Calculated properties

CaWO4 (I41/a, No. 88), geometry optimized with r2SCAN; r2SCAN with spin-orbit coupling, by independent particles and with the shift to HSE06's gap, at long wavelengths; refractive index: 1.98; birefringence: 0.0425 [experimental value: refractive index = 1.9368 (scheelite, single crystal), size of the birefringence = 0.016 (scheelite, single crystal, at 589 nm)]